Computed values

Crystal  Symmetry  Theory  Formation energy from the elements [eV/atom]
Sn2Ge2SSe3  R-3m  PET-MAD-S 1.6 (machine-learned potential)  -0.26